Task: estimate the HSE result for AuAgZnIn (F-43m).
Answer: E_f -0.11 eV per atom

Q: What does r²SCAN give for Mg3Pt3Ge (R-3m)?
A: The calculated energy gap is 0.00 eV.